Computed values

Task: estimate the rev-vdW-DF2 result for Cu(cyclo[CCH2CH2CHCHCH2CH2CH])(hfac) adsorbed on Al-terminated θ-CuAl2(001) (hfac: hexafluoroacetylacetonate) (remark: the surface itself rearranges).
Answer: adsorbate net charge from Bader charge analysis -3.37 e, ΔΦ$_{ads}$ at an area of 1.83 nm² per adsorbate -0.20 eV and harmonic ν$_{max}$ of the adsorbate 3103 cm^-1

Q: What does PBEsol (partly with r²SCAN force constants) + T-matrix and Boltzmann transport give for interstitial O in BN [F-43m] (charge -2, no free-carrier scattering, 1e20 defects/cm³) (remark: the same calculation in r2SCAN missed its lab check on dopants that give free carriers; the defect's scattering is probably a little low)?
A: The lattice thermal conductivity reduction at 300 K is 64 % and the increase in thermal resistivity at 300 K is 2.1 m K/kW.